amorphous InGaZnO4 of low density (5.24 g/cm³), O atom (bonded to 1 In, 1 Ga and 1 Zn; 2.68 Å from the defect) at an O vacancy holding two H (charge +2; as one H on metal and a hydroxyl; the missing O was bonded to 2 Ga and 2 Zn; nearest metals Ga at 1.8 Å, Ga at 1.9 Å, Zn at 2.6 Å, Zn at 3.4 Å and Zn at 3.6 Å) by r2SCAN (remark: not checked against measurements; a learned potential made the glass; includes a lasting rearrangement of the glass; without the cell's charged background, about 0.2 eV higher per unit of positive charge; with the core hole its sign may differ) => initial-state O 1s core-level binding energy shift relative to the O average in the defect-free film 0.41 eV, initial-state contribution to the O 1s binding energy shift, referenced to the same atom with no defect present 0.34 eV
amorphous In-Ga-Zn oxide (In:Ga:Zn = 1:2:1), O atom (bonded to 2 Ga and 1 Zn; 3.94 Å from the defect) at an O vacancy (charge 0; the missing O was bonded to 1 Ga and 3 Zn; nearest metals Zn at 1.5 Å, Zn at 1.6 Å, Zn at 1.6 Å, Ga at 2.7 Å and In at 3.5 Å) by r2SCAN (remark: not checked against measurements; a learned potential made the glass; with the core hole its sign may differ) => initial-state O 1s core-level binding energy shift relative to the O average in the defect-free film 0.24 eV, initial-state contribution to the O 1s binding energy shift, referenced to the same atom with no defect present -0.12 eV
non-crystalline In–Ga–Zn oxide with [In]:[Ga]:[Zn] = 5:1:6, O atom (bonded to 1 In and 3 Zn; 3.04 Å from the defect) at an O vacancy (charge +2; the missing O was bonded to 2 In and 2 Zn; nearest metals Zn at 2.0 Å, Zn at 2.4 Å, In at 2.4 Å, In at 2.7 Å and Zn at 3.0 Å) by r2SCAN (remark: not checked against measurements; a learned potential made the glass; without the cell's charged background, about 0.2 eV higher per unit of positive charge; with the core hole its sign may differ) => initial-state O 1s core-level binding energy shift relative to the O average in the defect-free film 0.23 eV, initial-state contribution to the O 1s binding energy shift, referenced to the same atom with no defect present -0.19 eV
non-crystalline In–Ga–Zn oxide with [In]:[Ga]:[Zn] = 3:1:2, O atom (bonded to 3 In and 1 Zn; 3.67 Å from the defect) at an O vacancy holding one H (charge -1; as H on metal; the missing O was bonded to 3 In and 1 Zn; nearest metals In at 1.7 Å, In at 2.1 Å, In at 2.5 Å, In at 2.7 Å and Zn at 3.7 Å) by r2SCAN (remark: not checked against measurements; a learned potential made the glass; it may ionize in a larger cell; metals trap two of the electrons, and in HSE06 such forms are almost never as stable as charge +1; without the cell's charged background, about 0.2 eV higher per unit of positive charge; with the core hole its sign may differ) => initial-state O 1s core-level binding energy shift relative to the O average in the defect-free film -0.41 eV, initial-state contribution to the O 1s binding energy shift, referenced to the same atom with no defect present 0.05 eV
non-crystalline In–Ga–Zn oxide with [In]:[Ga]:[Zn] = 1:1:2, O atom (bonded to 1 Ga and 3 Zn; 3.40 Å from the defect) at an O vacancy (charge 0; the missing O was bonded to 2 In and 2 Zn; nearest metals Zn at 1.7 Å, In at 2.2 Å, In at 2.6 Å, Zn at 3.0 Å and Ga at 3.1 Å) by r2SCAN (remark: not checked against measurements; a learned potential made the glass; with the core hole its sign may differ) => initial-state O 1s core-level binding energy shift relative to the O average in the defect-free film 0.20 eV, initial-state contribution to the O 1s binding energy shift, referenced to the same atom with no defect present -0.20 eV
non-crystalline In–Ga–Zn oxide with [In]:[Ga]:[Zn] = 1:3:2, O atom (bonded to 1 In and 3 Zn; 3.73 Å from the defect) at an O vacancy (charge +2; the missing O was bonded to 3 Ga; nearest metals Ga at 1.9 Å, Ga at 1.9 Å, Ga at 2.4 Å, Zn at 2.7 Å and Zn at 3.1 Å) by r2SCAN (remark: not checked against measurements; a learned potential made the glass; without the cell's charged background, about 0.2 eV higher per unit of positive charge; with the core hole its sign may differ) => initial-state O 1s core-level binding energy shift relative to the O average in the defect-free film 0.12 eV, initial-state contribution to the O 1s binding energy shift, referenced to the same atom with no defect present 0.09 eV
amorphous In-Ga oxide (In:Ga = 1:5), O atom (bonded to 2 In and 1 Ga; to 2 In and 2 Ga without the defect; 3.13 Å from the defect) at an O vacancy (charge +2; the missing O was bonded to 4 Ga; nearest metals Ga at 2.2 Å, Ga at 2.2 Å, Ga at 2.5 Å, Ga at 2.7 Å and Ga at 3.5 Å) by r2SCAN (remark: not checked against measurements; a learned potential made the glass; without the cell's charged background, about 0.2 eV higher per unit of positive charge; with the core hole its sign may differ) => initial-state O 1s core-level binding energy shift relative to the O average in the defect-free film -0.40 eV, initial-state contribution to the O 1s binding energy shift, referenced to the same atom with no defect present 0.04 eV
non-crystalline In–Ga–Zn oxide with [In]:[Ga]:[Zn] = 2:1:1, O atom (bonded to 3 In and 1 Ga; 3.70 Å from the defect) at an O vacancy (charge 0; the missing O was bonded to 3 In and 1 Zn; nearest metals Zn at 1.8 Å, In at 1.9 Å, In at 2.1 Å, In at 2.2 Å and In at 3.6 Å) by r2SCAN (remark: not checked against measurements; a learned potential made the glass; includes a lasting rearrangement of the glass; with the core hole its sign may differ) => initial-state O 1s core-level binding energy shift relative to the O average in the defect-free film -0.27 eV, initial-state contribution to the O 1s binding energy shift, referenced to the same atom with no defect present -0.06 eV